Simulation summary

compound & space group & method & c$_{44}$ [GPa] & Poisson's ratio (Voigt–Reuss–Hill average) & v$_{L}$ (polycrystal) [km/s] & v$_{t}$ (polycrystal) [km/s] & elastic-constant Debye temperature T$_{D}$ [K] \\
\hline
lead cadmium selenide PbCdSe$_{2}$ & R-3m, #166 & SevenNet-0 (machine-learned potential) & 23.64 & 0.339 & 3.318 & 1.636 & 183.1 \\